DFT results

When the (0 1 0) surface of Ca3TeO6 (calcium orthotellurate) (P2_1/c, No. 14) (outermost layer O, subsurface O and CaO) is calculated with r2SCAN meta-GGA, the surface energy is 1.40 J/m².
When the (1 0 0) surface of La5Cu5O13 (P4/m, No. 83) (outermost layer O, subsurface CuO) is calculated with r2SCAN meta-GGA, the work function is 5.14 eV.
We ran r2SCAN meta-GGA on a random mixed crystal of Sc0.5Y0.5AlO3 (Pnma, No. 62) and found that its mixing energy is 19.1 meV/atom, its interaction parameter is 0.383 eV per shared site, its density is 4.83 g/cm³ and its volume above Vegard's law is 0.4 %.
When Ga on Ag's site in AgGaSiSe4 (I-4) is calculated with r2SCAN+rVV10 with HSE06 band edges (remark: further charges may be stable), the transition level above valence band (+2/+1) is 1.29 eV, the transition level below conduction band (+2/+1) is 1.35 eV, the transition level above valence band (+1/0) is 1.44 eV and the transition level below conduction band (+1/0) is 1.20 eV.
When scandium on the hafnium site complexed with sulfur on the oxygen site in monoclinic hafnium oxide is calculated with r2SCAN meta-GGA (remark: S_O–Sc_Hf(+5) may not be converged; the host may rearrange around S_O(+6); S_O(+6) may not be converged; a level of S_O–Sc_Hf may be missing), the binding energy (positive if they attract) (S_O(+6) + Sc_Hf(-1) → S_O–Sc_Hf(+5)) is 1.99 eV.
When C on Si's site next to Zr on Si's site in alpha-quartz SiO2 (P3221) is calculated with HSE06 hybrid DFT (remark: C_Si–Zr_Si(-2) has rearranged away from the named sites; the host may rearrange around C_Si–Zr_Si(-2); some electrons of C_Si(-2) may be the host's own; the host may rearrange around C_Si(-2)), the binding energy (positive if they attract) (C_Si(-2) + Zr_Si(0) → C_Si–Zr_Si(-2)) is 2.70 eV.
We ran r2SCAN meta-GGA on the (1 1 4) surface of D023-ZrGa3 (outermost layer ZrGa3, subsurface ZrGa3) and found that its outer atoms move out from slab middle (Zr) is -0.09 Å.
We ran HSE06 hybrid DFT on the (001) surface of RbZn2(HPO4)(PO4) (P-1) (ending in H over O and PO, from the bulk band edges) and found that its electron affinity is 1.19 eV.
We ran r2SCAN with HSE06 band edges on Pr on In's site in Cu2InAlSe4 (I-4) (in the growth that favours it most) and found that its formation energy with Fermi level in mid gap is 1.26 eV.
We ran HSE06 hybrid DFT on the (2 1 0) surface of MnFeO(BO3) (Pnma, No. 62) (outermost layer 3 O, subsurface O, from the bulk band edges) and found that its electron affinity is 4.07 eV.
When P on Si's site next to interstitial F in zinc-blende SiGe (F-43m) (an ordered alloy) is calculated with r2SCAN meta-GGA (remark: P_Si–F_i(+2) can rearrange into a lower defect), the metastable transition level above valence band (+2/+1) is 0.11 eV.
We ran HSE06 hybrid DFT on oxygen on the phosphorus site in Ca5P8 (C2/m, No. 12) (Wyckoff position 4i (0.28, 0, 0.74)) and found that its transition level above valence band (+1/-1) is 1.43 eV and its transition level below conduction band (+1/-1) is 0.45 eV.
When a neutral vacancy on the tellurium sublattice in MgCdTe2 (Pmc2_1, No. 26) (Wyckoff 2a, (x, y, z) = (0, 0.16, 0.63), Te-rich chemical potentials) is calculated with r2SCAN+rVV10, the formation energy is 3.11 eV.
When the (0 1 0) surface of RuSbAs (Pmn2_1, No. 31) (outermost layer Sb, subsurface Ru, from the bulk band edges) is calculated with HSE06 hybrid DFT, the ionization potential is 5.33 eV.
When fluorine on the selenium site in Cu2CdSiTe2Se2 (Fmm2, No. 42) is calculated with r2SCAN+rVV10 with HSE06 band edges, the transition level below conduction band (+1/0) is 0.01 eV.
We ran r2SCAN meta-GGA on the (10-12) surface of ZrCu2P2 (P-3m1) (ending in P over Cu) and found that its work function is 4.39 eV.